Simulation summary

Crystal & Space group & Case & Method & Final N_vac(Ga) & Final N_vac(P) & Number of displaced atoms remaining (interstitial, off-site or antisite) & Like-atom replacement count & Final displacement of the primary knock-on atom [angstrom] \\
\hline
GaP & F4̄3m, No. 216 & knocked-on gallium atom, bonded to 4 P, 144-atom cell at 0 K, kicked along [-1 1 0.2], 43° from pointing at a bonded neighbour, on a line that passes 0.5 Å from the Ga atom 3.8 Å ahead, one trajectory after a recoil of 13.1 eV & r2SCAN molecular dynamics & 1 & 0.00 & 1 & 0.00 & 4.6 \\